formula & space group & system & method & remark & result \\
\hline
Si & - & nearest-neighbor Sb_Si–S_Si pair, charge 0, spin 1/2, about C3v symmetry, nucleus: S with 3 Si at 2.31 Å, part of the defect, 2.31 Å from the atom with the most spin & PBEsol on HSE06 geometries & the cell is far too small for this state & ³³S NQCC 24.6 MHz; atomic spin population (Voronoi partitioning) 0.030 electrons \\
reaction Cu(Me-amd)* → Cu* + Me-amd* on Al-terminated θ-CuAl2(001) precovered with 2.2 Me-amd per nm² & - & 1.83 nm² cell, Me-amd: N,N'-dimethylacetamidinate & optB88-vdW//rev-vdW-DF2 & the same calculation in rev-vdW-DF2 missed its lab check on clean surfaces' barriers; the layer has a lower arrangement that the search missed; the saddle has no imaginary mode on a rigid slab; the surface itself rearranges; any barrier to entering the layer is left out & transition-state energy referenced to the vapor-phase reactant -4.39 eV \\
SiH2I2 on the Si-terminated (111) facet of TiSi2 (C54 structure) after preadsorption of 3.7 N(CH3)2 per nm² & - & lateral cell area: 1.36 nm² & rev-vdW-DF2 & this method missed its lab check on clean surfaces; it may split as it lands & adsorption energy ΔE_ads (exothermic negative) -0.44 eV \\
Co & P63/mmc & unsupported (10-10) film with a thickness of 1.7 nm, made, slab of 16 atomic layers cleaved to leave Co 0.71 Å above the underlying plane on each face & r2SCAN on rescaled PBEsol geometries & not checked against measurements & per-atom excess energy E_exc vs. bulk (0 K) 0.181 eV/atom; effective surface energy γ_eff at 0 K (excess energy per nominal area) 2.34 J m⁻² \\
reaction Si2H6* → SiH3SiH2* + H* on Ni-terminated δ-Ni2Si(100) (axes b < a < c) precovered with 2.9 PF3 per nm² & - & lateral cell area: 1.05 nm² & r2SCAN+rVV10//rev-vdW-DF2 & the same calculation in rev-vdW-DF2 missed its lab check on clean surfaces' barriers; the layer rearranges into a higher form than its reference, and a lower one may exist; it may split as it lands & activation barrier relative to the adsorbed reactant 0.01 eV \\
4H-SiC(000-1):H (1 H per top C) & - & etch step (*Si)3CH + CF3(g) → (*Si)3C• + CHF3(g) (CF3• taking H), 0.98 nm² slab model & transition-state theory on r2SCAN+rVV10 & this method missed its lab check on barriers; on the hexagonally stacked one of this polytype's two terraces; semilocal DFT tends to lower or remove radicals' barriers & log10 reaction rate (s⁻¹ per free site, from gas, 1 Torr, 25 °C) 4.4; log10 reaction rate (s⁻¹ per free site, from gas, 1 Torr, 250 °C) 3.6; log10 reaction rate (s⁻¹ per free site, from gas, 1 Torr, 600 °C) 3.4 \\
WO3 glass & - & reaction W-O + HCl → W-Cl + H-O of one molecule with one W-O bond, a single typical 1.81 Å bond between the attacked W (bound to 4 O) and the leaving O (bound to 2 W, bond angle 124°) & transition-state theory on r2SCAN+rVV10 & not checked against measurements; a learned potential made the glass; its cells are open ones, with large voids; the search is unsure in glasses with a metal; the attacked bond doesn't fully break; no tunnelling or back reaction & log10 of the first-order rate constant in s⁻¹ at 400 °C for a molecule adjacent to the bond 4.5; log₁₀ of the pseudo-first-order rate constant per bond in s⁻¹, in equilibrium with gas at 1 bar and 400 °C 1.6; log10 of the first-order rate constant in s⁻¹ at 900 °C for a molecule adjacent to the bond 7.6; log₁₀ of the pseudo-first-order rate constant per bond in s⁻¹, in equilibrium with gas at 1 bar and 900 °C 3.4 \\
ScAl & Pm-3m & free-standing [100] NW (diameter 0.6 nm), longitudinal transport at 300 K, one 5-atom Al3Sc2 unit per period & r2SCAN & not checked against measurements; magnetic here, unlike the bulk, perhaps spuriously; functionals differ widely on its moments; another spin state competes; very sensitive to the Fermi level & Sharvin conductance at a Fermi-level offset of -0.2 eV 1.44 G₀; Sharvin conductance at a Fermi-level offset of -0.1 eV 1.51 G₀; Sharvin conductance at a Fermi-level offset of +0.1 eV 1.80 G₀; Sharvin conductance at a Fermi-level offset of +0.2 eV 2.26 G₀ \\
a-InGaZnO (In:Ga:Zn = 4:1:1) & - & O atom (bonded to 2 In and 1 Ga at 1.83 to 2.12 Å), non-defective cell, melt-quench realization 6 & r2SCAN with semicore states & such values missed their lab check; a learned potential made the glass & ¹⁷O quadrupole coupling constant (C_Q) 6.26 MHz \\
aqueous Al-N scission with HBr as the etching species (AlCl2(H2O)-NH2 cluster for AlN) & - & pathway with the new ligand coordinating to the metal first, 3 additional explicit waters, preformed etchant complex at 1 mol/L & r2SCAN-D4/SMD//B3LYP-D4 & this method missed its lab check; the change with temperature is unreliable; the metal has fewer neighbors than in many solids, so may react far more easily than its film; the metal may hold too few waters; ωB97M-V's barriers on metals are below measured ones & log10 of the reaction rate per bond in 1/s from the Eyring equation at 80 °C with the preassociated etchant complex at 1 M -1.5 \\
amorphous In-Zn oxide (In:Zn = 2:1) & - & O atom (bonded to 3 In and 1 Zn; 3.57 Å from the defect) at interstitial H (charge -1; as a hydroxyl; nearest metals Zn at 2.4 Å, In at 2.5 Å, Zn at 2.6 Å, In at 2.8 Å and In at 3.1 Å) & r2SCAN & not checked against measurements; a learned potential made the glass; metals trap two of the electrons, and in HSE06 such forms are almost never as stable as charge +1; includes a lasting rearrangement of the glass; without the cell's charged background, about 0.2 eV higher per unit of positive charge; with the core hole its sign may differ & ΔE_B(O 1s, initial state) with respect to the pristine-film O average -0.36 eV; ΔE_B(O 1s, initial state) with respect to the same site in the defect-free cell -0.10 eV \\
amorphous In-Ga-Zn oxide (In:Ga:Zn = 1:1:2) & - & O atom (neighbours Zn at 1.97 Å (which has 4 O), Zn at 1.97 Å (4 O), Ga at 2.00 Å (5 O), Zn at 2.08 Å (4 O); 2.56 Å from the defect) at an O vacancy (charge +2; the missing O was bonded to 4 Zn; nearest metals Zn at 1.9 Å, Zn at 2.2 Å, Zn at 2.4 Å, Zn at 2.7 Å and Zn at 2.9 Å) & r2SCAN & such values missed their lab check; a learned potential made the glass & ¹⁷O quadrupole coupling constant (C_Q) 3.42 MHz; η (EFG) 0.36 \\